First-principles data

compound	symmetry	method	total (electronic + ionic) dielectric constant	experiment
Ba4In2Te2S5	P4/mbm	HSEsol	13.6	-
anatase-type ZrO2	-	HSE06	14.4	ZrO2 (phase not stated): static permittivity = 25
VMg4O5	C2/m	r²SCAN+U, with HSE06's ε∞	9.5	-
InLiP2O7	P21	HSE06	6.0	-
Ti2CdO5	Cmcm	HSE06	9.8	-
Mo2LiO4	Imma	r²SCAN+U, with HSE06's ε∞	15.3	-
KC2O2N5	P21/c	r2SCAN	5.0	-
In2SrSe4	Fddd	r²SCANh	10.4	-
MgZrO3	R3c	r2SCAN	18.3	-
Ta3NaO8	P21/c	HSE06	23.9	-
Sn2Be2As3P	C2	r²SCANh	12.2	-
BeAg2SiTe4	I-4	r²SCANh	9.9	-